Calculated properties

DFT-PBEsol gives a neutral K-on-Sr antisite (site 2 of 2) in KSr2InBr6 (space group R3) (30-atom cell) a mean radial displacement of the defect's first coordination shell (positive outward) of 0.203 angstrom and a maximum host-atom displacement Δr_max of 0.627 angstrom.
DFT (LDA) gives the (11-20) surface of rhombohedral Ba2AuP (space group R3m) (6.8 Å thin film) (remark: doubtful: it includes the strain energy of another functional's geometry) an E_surf of 0.7 J/m^2.